When a Gd atom occupying a Sc lattice site in ScAl₇N₈ in Cm, #8 (ordered alloy) is calculated with HSE06 hybrid DFT, the shortest Gd–N bond length, q = +1 is 2.15 angstrom, the Gd displacement from the ideal lattice site, charge state +1 is 0.15 angstrom, the shortest Gd–N bond length, q = 0 is 2.16 angstrom and the Gd displacement from the ideal lattice site, charge state 0 is 0.02 angstrom.

We ran DD-RSH-CAM on a Gd atom occupying an Al lattice site in YAl₃N₄ in Cm, #8 (ordered compound, not a random alloy, Wyckoff site 2a, 4 × N at d_avg = 1.96 Å) (remark: this charge state isn't settled) and found that its shortest Gd–N bond length, q = +1 is 2.23 angstrom, its Gd displacement from the ideal lattice site, charge state +1 is 0.07 angstrom, its shortest Gd–N bond length, q = 0 is 2.24 angstrom and its Gd displacement from the ideal lattice site, charge state 0 is 0.08 angstrom.